Calculated properties

Task: estimate the PBE0-D3(BJ) on r2SCAN+rVV10 geometries result for the reaction Si-H + HBr → Si-Br + H2 of one molecule with one Si-H bond in hydrogenated amorphous silicon carbide (SiC:H) with 42% H (modelled as Si40C44H60) (at one 1.49 Å bond picked for a low transition state, with the attacked Si bonded to 1 H and 3 C, and the leaving H to 1 Si) (remark: the same calculation in r2SCAN+rVV10 missed its lab check on reaction energies; the glass is a bond-switching model).
Answer: reaction energy (relative to the gas-phase molecule and pristine glass, by-product in the gas phase, negative if exothermic) -0.78 eV

Task: estimate the optB88-vdW//rev-vdW-DF2 result for the reaction IrF6* → IrF5* + F* on Ir(111) precovered with 5.8 CO per nm² (1.03 nm² cell) (remark: the same calculation in rev-vdW-DF2 missed its lab check on clean surfaces' barriers; it binds differently on the clean surface).
Answer: transition-state energy relative to that on the clean surface, both referenced to the gas phase -0.06 eV

Task: estimate the DFT (PBEsol) result for antipolar Pbca-ZrO₂ with 3.12% of the host cations replaced by scandium and 3.12% by vanadium (σ = 0, single SQS configuration, Zr₃₀ScVO₆₄) (remark: not checked against measurements).
Answer: theoretical band gap (counting any defect levels) 1.8 eV

Q: What does r2SCAN + one-dimensional multiphonon theory with HSE06 coupling give for platinum on a lattice site next to arsenic on a lattice site in Si-I (N↑ − N↓ equivalent to 0 μB at q = +1 and 1 μB at q = 0) (remark: from an extrapolated curve; other routes probably dominate; such values missed their lab check badly, and real capture can be far faster)?
A: The σ_n (direct multiphonon, 300 K, q = +1) is 3e-20 cm² and the direct NMP hole capture cross section, 300 K, charge state 0 is 2.1e-17 cm².

Q: What does r2SCAN with HSE06 band edges give for a nickel interstitial defect in InAlP₂ (P4̄m2, tetragonal) (atoms exchanged with reservoirs of the pure elements) (remark: a lower state may be missing; not checked against measurements)?
A: The formation energy with the Fermi level at midgap is 1.08 eV and the ground-state defect charge for E_F − E_V = E_g/2 is 0.00 e.

Task: estimate the HSE06 ΔSCF on r2SCAN+rVV10 geometries result for an F atom (in F5W; bonded to W; F-W 1.85 Å; one of 3 alike) of reacted WF6 (split into F5W (on Ge and Si) and F (on Si)) on clean, dimerized Si₀.₅Ge₀.₅(100) with p(2x2) dimer buckling (adsorbed at a surface density of 0.82 × 10¹⁴ per cm²) (remark: not checked against measurements; one random arrangement of the alloy; other products may be lower; less sure, as electrons probably drifted into a level that the hole pulls down).
Answer: ΔBE(F 1s) vs. F bonded to W in WF₆(g) -3.43 eV

Q: What does HSE06 hybrid DFT give for oxygen on the nitrogen site next to a boron atom occupying a silicon lattice site in Si₂N₂O (Cmc2₁, orthorhombic) (charge -1, spin 1/2, about C1 symmetry, nucleus: Si with 1 O at 1.65 Å and 3 N at 1.69 to 1.75 Å, 3.07 Å from the atom with the most spin) (remark: this charge is never the stable one)?
A: The N↑ − N↓ in the atom's Voronoi cell is 0.038 electrons, the site-projected net spin of s character (PAW sphere) is 0.019 electrons, the atomic p spin population ρ_p (PAW sphere) is 0.018 electrons and the d-projected spin magnetization within the atom's PAW sphere is 0.001 electrons.

Q: What does PBEsol ΔSCF on r2SCAN+rVV10 geometries give for a C atom (in C3H8N; bonded to 2 H, N and C; one of 2 alike) of reacted Hf(NEtMe)4 (split into C6H16HfN2 (on O and Si) and 2 × C3H8N (on Si)) on dehydrated a-SiO₂ surface carrying free OH groups (1.4 per nm²) alongside strained, exposed Si atoms (adsorbed at a surface density of 0.69 × 10¹⁴ per cm²) (remark: not checked against measurements; one small patch, and a learned potential made the glass; the surface is metastable, as it has a lower form; other products may be lower)?
A: The ΔBE(C 1s) vs. gas-phase TEMAHf (reference C bonded to 2 H, N and C) is 0.27 eV.

Task: estimate the RPBE ΔSCF on r2SCAN+rVV10 geometries result for an F atom (bonded to C) of intact adsorbed CH2F2 on Ru(0001), with a quarter layer of O in hcp hollows (2×2) (coverage 0.99 per nm²) (remark: its lab check passed, but had no case like this).
Answer: binding energy of the F 1s photoemission line (zero at the Fermi level, calibrated using one measured line) 687.56 eV

Q: What does RPBE give for diffusion of the pair of substitutional S and a vacancy on Ni sites along the (011) twin boundary in MnP-type NiSi (remark: not checked against measurements)?
A: The energy of the defect at the boundary minus that of the same defect in bulk NiSi is -0.66 eV.

Q: What does r2SCAN+rVV10 on r2SCAN geometries give for the recoil ejection of Hf from the surface of OH-covered amorphous HfO₂ (6.7 nm⁻²) whose OH was then replaced by Cl at 1.7 nm⁻² (kick along the outward normal to Hf, 6 Hf-O and 1 Hf-Cl bonds to the surface, 3.57 Å below the highest atom, 1.19 nm² cell at 0 K) (remark: not checked against measurements; a learned potential made the glass)?
A: The energy cost of removing a neutral hafnium atom with all atomic positions fixed is 25.20 eV.

Task: estimate the r2SCAN meta-GGA result for a single O vacancy near where noncrystalline Al₂O₃ meets the (112̄0) face of ZnO (0.5 Å from interface 1 in a-Al₂O₃, coordinated by 2 Al and 1 Zn) (remark: one site in one model; one charge is only metastable; a lower structure may be missing; the same calculation in HSE06 missed its lab check).
Answer: trap energy E_T − E_V for the +2/0 transition, with respect to the ZnO valence band 2.49 eV

Task: estimate the rev-vdW-DF2//r2SCAN+rVV10 result for the reaction O(surface) + 2 HBr(g) → 2 Br(surface) + H2O(g) on Br-substituted bixbyite Y₂O₃(111) (initially bare, 6.2 O nm⁻² replaced, 2 Br for each) (lateral cell area of 1.94 nm²) (remark: not checked against measurements; a rebuilt layer, which a real surface needn't reach).
Answer: average reaction energy from zero to this coverage -1.80 eV and mean energy of reaction for raising the coverage from 4.6 per nm² to this value -0.44 eV

Task: estimate the r2SCAN+rVV10 result for a ferroelectric o-phase (Pca21) Hf₀.₅Zr₀.₅O₂ (001) layer between two grounded Ta-terminated TaN (111) contacts (thickness 8 cation planes, ordered alloy, NaCl-type TaN strained to the film, abrupt single-domain model, cubic fluorite as the polarization reference, top interface with 1/2 additional F per outermost cation, polarization up (toward the top)) (remark: not checked against measurements; an electrode reconstructed; an electrode reconstructed in the reference capacitor).
Answer: Φ_n(top interface) − Φ_n(stoichiometric top interface) -1.06 eV

Task: estimate the r2SCAN meta-GGA result for a Ga atom (neighbours O at 1.83, 1.86 and 2.02 Å; H at 1.95 Å; nearest metal Ga at 2.59 Å; 1.85 Å from the defect) with the most spin in its sphere at an O vacancy holding one H (charge 0; as H on metal; the missing O was bonded to 3 Ga; nearest metals Ga at 1.8 Å, Ga at 1.9 Å, Ga at 2.5 Å, Ga at 3.0 Å and Zn at 3.0 Å) in gallium zinc oxide (amorphous, 5 Ga per 1 Zn) (remark: a learned potential made the glass; this form is never the stable one in HSE06).
Answer: spin-up minus spin-down s-electron count in the atomic PAW sphere 0.077 electrons, p-electron spin moment of the atom within its PAW sphere 0.098 electrons and local d spin magnetization in the PAW sphere 0.013 electrons

Task: estimate the r2SCAN meta-GGA result for Ag interstitial in carbon-doped oxide (SiCOH) with CH3:Si = 2:3 (ensemble mean over amorphous models, lowest-energy site in each) (remark: not checked against measurements; the glass is a bond-switching model).
Answer: (+1/0) donor level above the valence band 3.75 eV and (0/-1) acceptor level above the valence band 4.56 eV